First-principles data

formula  symmetry  functional  net magnetization [μ_B/atom]
HfZrMn4  R3m  r²SCAN  0.73
ZnV2O4  P1  r2SCAN+U  0.14
Co₂ZrHf₃  Fmm2  r²SCAN  0.00
PuRbSe₄  P4/nbm  r2SCAN+rVV10  0.00
Ga₂InBa₅  I4/mcm  r²SCAN  0.09
Ni₁₂CrSb₃  P4/mmm  r²SCAN  0.24
Ag₃FeSc₄  P4/mmm  r²SCAN  0.13
titanium monofluoride  R-3m  r2SCAN+U+rVV10  0.00
Cs₂VO₈P₂  Pnma  r2SCAN+U  0.08
Zn₂AgSr₈  C2/m  r²SCAN  0.00
InFeMgO₄  Imma  r2SCAN+U  0.00
ZnVNb₆  I4/mmm  r²SCAN  0.00
NpU₃Cs₄S₁₂  Im-3m  r2SCAN+rVV10  0.05
Nb5Mn4P4  I4/m  r²SCAN  0.00
IrMn₃La₂Si₄  P-4m2  r²SCAN  0.36
Mn15Co4Ga  P4/mmm  r²SCAN  1.16